First-principles data

mercury telluride (HgTe) in F-43m, #216, Co$_{\mathrm{Hg}}$ defect, 1 in 16 by DFT (r2SCAN) → lattice constant a 6.530 Å, ⟨d⟩ from the doped site to its 4 NNs 2.605 Å, relative change in mean atomic volume -1.919 %
In3BiTe4 in I4/mmm by DFT (r2SCAN) → lattice constant a 6.306 Å, c lattice constant 12.75 Å
rock-salt yttrium nitride, Cl$_{\mathrm{N}}$ defect, 1 in 16 by DFT (r2SCAN) → lattice constant a 4.931 Å, ⟨d⟩ from the doped site to its 6 NNs 2.647 Å, relative change in mean atomic volume 2.150 %
Al$_{6}$N$_{3}$P$_{2}$As in Pm, #6 by DFT (r2SCAN) → lattice constant a 6.082 Å, lattice constant b 3.483 Å, c lattice constant 8.472 Å
CoCu in P3m1, #156, Ni$_{\mathrm{Cu}}$ defect (site 4 of 4), 6.25% Ni by DFT (r2SCAN) → lattice constant a 2.492 Å, c lattice constant 16.43 Å, ⟨d⟩ from the doped site to its 12 NNs 2.503 Å, relative change in mean atomic volume -0.544 %
HfTiZnN in Cmcm, #63 by DFT (r2SCAN) → lattice constant a 3.138 Å, lattice constant b 16.71 Å, c lattice constant 4.163 Å, D$_{calc}$ 9.302 g/cm3, mean NN distance 2.215 Å, average nearest-neighbor distance around Ti (CN = 4) 2.103 Å
Cu$_{3}$AsS$_{2}$Se$_{2}$ in C2, #5, P$_{\mathrm{As}}$ defect, 1 in 4 by DFT (r2SCAN) → lattice constant a 11.93 Å, lattice constant b 5.385 Å, c lattice constant 5.400 Å, ⟨d⟩ from the doped site to its 4 NNs 2.197 Å, relative change in mean atomic volume -1.305 %
gamma′-TiCo$_{3}$, Nb$_{\mathrm{Ti}}$ defect, 1 in 8 by DFT (r2SCAN) (remark: doubtful) → lattice constant a 3.592 Å, ⟨d⟩ from the doped site to its 12 NNs 2.565 Å, relative change in mean atomic volume 0.344 %
Cd2ZnO3 in Imm2, S substituting for O (next to 3 Cd and 1 Zn), 16.7% S by hybrid DFT (HSE06) → lattice constant a 3.520 Å, lattice constant b 10.84 Å, c lattice constant 4.983 Å, ⟨d⟩ from the doped site to its 4 NNs 2.437 Å, relative change in mean atomic volume 7.742 %
LaIrSiN in P4/nmm, #129, Pb$_{\mathrm{Ir}}$ defect, 1 in 8 by DFT (r2SCAN) → lattice constant a 4.026 Å, c lattice constant 8.351 Å, ⟨d⟩ from the doped site to its 4 NNs 2.603 Å, relative change in mean atomic volume 2.031 %
Cs$_{2}$NaAuF$_{6}$ in I4/mmm, #139 by DFT (r2SCAN) → lattice constant a 6.053 Å, c lattice constant 9.916 Å
Mo$_{6}$PtNi in P4/mmm, #123, Nb$_{\mathrm{Mo}}$ defect (next to 8 Mo and 4 Ni), 1 in 24 by DFT (r2SCAN) → lattice constant a 3.916 Å, c lattice constant 7.782 Å, ⟨d⟩ from the doped site to its 12 NNs 2.773 Å, relative change in mean atomic volume 0.544 %
cesium hexachlorotantalate (CsTaCl$_{6}$) in C2/m, #12 by hybrid DFT (HSE06) → lattice constant a 10.77 Å, lattice constant b 7.734 Å, c lattice constant 8.370 Å, D$_{calc}$ 3.033 g/cm3, mean NN distance 2.522 Å, average nearest-neighbor distance around Ta (CN = 6) 2.352 Å
MgCd$_{3}$O$_{4}$ in Cmmm, #65 by DFT (r2SCAN) → lattice constant a 6.524 Å, lattice constant b 9.218 Å, c lattice constant 3.245 Å, D$_{calc}$ 7.242 g/cm3, mean NN distance 2.248 Å, average nearest-neighbor distance around Cd (CN = 6) 2.336 Å
PtCu3 in Pm-3m, Li substituting for Cu, 1 in 24 by DFT (r2SCAN) → lattice constant a 3.682 Å, ⟨d⟩ from the doped site to its 12 NNs 2.609 Å, relative change in mean atomic volume -0.074 %
SnGe$_{3}$O$_{8}$ in Cmmm, #65, P$_{\mathrm{O}}$ defect (site 1 of 3), 1 in 16 by DFT (r2SCAN) → lattice constant a 6.349 Å, lattice constant b 6.711 Å, c lattice constant 6.086 Å, ⟨d⟩ from the doped site to its 3 NNs 2.103 Å, relative change in mean atomic volume 7.728 %
SnGe$_{3}$ in P-1, #2, In$_{\mathrm{Sn}}$ defect (next to 2 Ge and 2 Sn), 1 in 8 by DFT (PBEsol) → lattice constant a 4.114 Å, lattice constant b 7.238 Å, c lattice constant 14.53 Å, ⟨d⟩ from the doped site to its 4 NNs 2.686 Å, relative change in mean atomic volume -0.382 %
Ba4Sn3O10 in I4/mmm, In substituting for Sn (site 1 of 2), 1 in 6 by DFT (r2SCAN) → lattice constant a 4.164 Å, c lattice constant 29.95 Å, ⟨d⟩ from the doped site to its 6 NNs 2.140 Å, relative change in mean atomic volume 1.429 %
AlBNP in P3m1, #156, Ge$_{\mathrm{B}}$ defect, 1 in 9 by DFT (r2SCAN) → lattice constant a 3.182 Å, c lattice constant 5.374 Å, average distance from the impurity site to its closest neighbour 1.945 Å, relative change in mean atomic volume 2.913 %
Ti$_{5}$Zn$_{2}$Ga$_{5}$ in C2/m, #12, Ta$_{\mathrm{Ti}}$ defect (next to 6 Ga, 2 Ti and 4 Zn), 6.67% Ta by DFT (r2SCAN) → lattice constant a 13.66 Å, lattice constant b 4.083 Å, c lattice constant 8.509 Å, ⟨d⟩ from the doped site to its 12 NNs 2.811 Å, relative change in mean atomic volume 0.138 %
Mg$_{2}$Hf$_{2}$Ti in I4/mmm, #139, Zn$_{\mathrm{Mg}}$ defect, 1 in 10 by DFT (r2SCAN) → lattice constant a 3.013 Å, c lattice constant 23.00 Å, ⟨d⟩ from the doped site to its 12 NNs 3.110 Å, relative change in mean atomic volume -1.684 %
InAl$_{7}$As$_{8}$ in Pmm2, #25 by DFT (r2SCAN) → lattice constant a 4.050 Å, lattice constant b 8.104 Å, c lattice constant 11.46 Å
Ta4FeP in P4/mcc by DFT (r2SCAN) → lattice constant a 6.073 Å, c lattice constant 5.072 Å [measured: a = 6.101, c = 5.006 Å (Nb4CoSi type, X-ray diffraction)]
Cr$_{3}$CN in Cmcm, #63, O$_{\mathrm{N}}$ defect, 1 in 6 by DFT (r2SCAN) → lattice constant a 2.731 Å, lattice constant b 9.208 Å, c lattice constant 6.990 Å, ⟨d⟩ from the doped site to its 6 NNs 2.068 Å, relative change in mean atomic volume 0.779 %
B11 TiAu in P4/nmm, #129, Ag$_{\mathrm{Au}}$ defect, 12.5% Ag by DFT (r2SCAN) → lattice constant a 3.316 Å, c lattice constant 6.118 Å, ⟨d⟩ from the doped site to its 14 NNs 2.991 Å, relative change in mean atomic volume -0.048 %
Sr$_{2}$Cu$_{4}$GeAs$_{3}$ in C222, #21, La$_{\mathrm{Sr}}$ defect, 1 in 6 by DFT (r2SCAN) → lattice constant a 6.006 Å, lattice constant b 6.005 Å, c lattice constant 10.23 Å, ⟨d⟩ from the doped site to its 16 NNs 3.277 Å, relative change in mean atomic volume -0.246 %
Ca$_{4}$MgIn$_{3}$ in R-3m, #166, Sn$_{\mathrm{In}}$ defect (14-fold site), 1 in 12 by DFT (r2SCAN) → lattice constant a 5.443 Å, c lattice constant 26.79 Å, ⟨d⟩ from the doped site to its 14 NNs 3.581 Å, relative change in mean atomic volume -0.347 %
A15 chromium by DFT (r2SCAN) → lattice constant a 4.509 Å, D$_{calc}$ 7.533 g/cm3, mean NN distance 2.321 Å, minimum nearest-neighbour distance 2.255 Å [measured: a = 4.588 Å (Cr3Si type), density = 7.152 g/cm³ (Cr3Si type)]
AgZn$_{2}$AlSe$_{4}$ in I-42m, #121, Br$_{\mathrm{Se}}$ defect, 1 in 16 by DFT (r2SCAN) → lattice constant a 5.868 Å, c lattice constant 11.26 Å, ⟨d⟩ from the doped site to its 4 NNs 2.763 Å, relative change in mean atomic volume 2.359 %
Na3InCl6 in R-3, Br substituting for Cl, 1 in 18 by hybrid DFT (HSE06) → lattice constant a 7.075 Å, ⟨d⟩ from the doped site to its 4 NNs 2.903 Å, relative change in mean atomic volume 0.963 %
CaLa$_{2}$InO in P2/m, #10, Fe$_{\mathrm{In}}$ defect, 1 in 6 by DFT (PBEsol) → lattice constant a 4.769 Å, lattice constant b 5.015 Å, c lattice constant 5.032 Å, ⟨d⟩ from the doped site to its 12 NNs 3.437 Å, relative change in mean atomic volume -1.194 %
yttrium orthoaluminate (YAlO$_{3}$) in Pnma, #62, In$_{\mathrm{Al}}$ defect, 12.5% In by hybrid DFT (HSE06) → lattice constant a 5.420 Å, lattice constant b 7.445 Å, c lattice constant 5.208 Å, ⟨d⟩ from the doped site to its 6 NNs 2.093 Å, relative change in mean atomic volume 3.721 %